Computed values

1. ordered ZnS0.5Te0.5 (space group No. 156), -2.25% biaxial strain parallel to (11-20), zero out-of-plane strain: PBE+D3(BJ) harmonic mean of the directional hole effective masses 0.269 m₀, elastic strain energy 11.41 meV per atom, average of the two in-plane principal stresses (tension taken as positive) -3.462 GPa
2. karrooite (magnesium dititanate): PBEsol harmonic mean of the directional hole effective masses 1.048 m₀
3. SnSe (tin selenide) (space group No. 63): r²SCAN (remark: doubtful) harmonic mean of the directional hole effective masses 0.162 m₀ [experiment: SnSe (orthorhombic, distorted NaCl, Pnma): hole mass = 0.15 m_e]
4. ordered SrZr0.5Ti0.5O3 (space group No. 38): WC (remark: doubtful) harmonic mean of the directional hole effective masses 1.244 m₀
5. rhombohedral barium titanate, +2.4% biaxial strain parallel to (0001), zero out-of-plane strain: LDA harmonic mean of the directional hole effective masses 1.305 m₀, elastic strain energy 15.00 meV per atom, average of the two in-plane principal stresses (tension taken as positive) 7.954 GPa
6. ordered Cd0.8Hg0.2S (space group No. 119), +3% [100]/[001] shear strain: PBE harmonic mean of the directional hole effective masses 0.258 m₀, elastic strain energy 1.875 meV per atom, τ 0.759 GPa
7. SiO2 (space group Fd-3m), at 1.5 GPa: rev-vdW-DF2 (remark: doubtful) harmonic mean of the directional hole effective masses 1.524 m₀
8. hexagonal lithium peroxide (space group No. 194), biaxially strained by +0.75% in the (0001) plane: r²SCAN harmonic mean of the directional hole effective masses 2.941 m₀, elastic strain energy 0.566 meV per atom, average of the two in-plane principal stresses (tension taken as positive) 1.785 GPa
9. ordered Mg0.25Cd0.25Zn0.5Te (space group No. 8): PBEsol harmonic mean of the directional hole effective masses 0.282 m₀
10. ordered Hf0.5Zr0.5O2 (space group No. 115), -0.8% axial strain in the [110] direction: PBE (remark: doubtful) harmonic mean of the directional hole effective masses 1.270 m₀
11. ordered Mg0.2Zn0.8S0.8Se0.2 (space group No. 160): PBEsol harmonic mean of the directional hole effective masses 0.412 m₀
12. rutile-type vanadium(II) fluoride, biaxially strained by +1% in the (001) plane: WC harmonic mean of the directional hole effective masses 3.067 m₀, largest on-site spin moment 2.222 μB, elastic strain energy 1.005 meV per atom, average of the two in-plane principal stresses (tension taken as positive) 1.386 GPa
13. B3PAsSb (space group No. 8): LDA harmonic mean of the directional hole effective masses 0.256 m₀
14. matlockite-type bismuth oxybromide: LDA harmonic mean of the directional hole effective masses 1.022 m₀
15. ordered Sn0.2Si0.8 (space group No. 8), biaxially strained by -1% in the (010) plane: PBE (remark: doubtful: the gap is so narrow that the bands may be inverted) harmonic mean of the directional hole effective masses 0.185 m₀
16. CdAlS2Cl (space group P2/m), on the lattice of CdScS2Cl: WC (remark: doubtful) harmonic mean of the directional hole effective masses 1.302 m₀